{"formula": "LiAgTe", "sg": "F-43m", "case": "(110)-oriented surface", "xc": "DFT-r2SCAN", "ionization energy calculated with the slab's functional [eV]": 4.61, "χ (same functional as the slab calculation) [eV]": 3.40}